Simulation summary

oxygen vacancy with incorporated fluorine near the interface between amorphous HfO₂ and the amorphous InGa₃Zn₂O₈ beneath it, at a depth of 5.8 Å in amorphous HfO₂ from interface 1 / r2SCAN (remark: one site in one model; a lower structure may be missing; not checked against measurements) / binding energy (positive if bound) relative to interstitial F 4.0 Å into the amorphous HfO2 (Fermi level at the VBM of amorphous InGa3Zn2O8): 0.26 eV / binding energy (positive if bound) relative to interstitial F 4.0 Å into the amorphous HfO2 (Fermi level at mid-gap of amorphous InGa3Zn2O8): 1.33 eV / binding energy (positive if bound) relative to interstitial F 4.0 Å into the amorphous HfO2 (Fermi level at the CBM of amorphous InGa3Zn2O8): 1.33 eV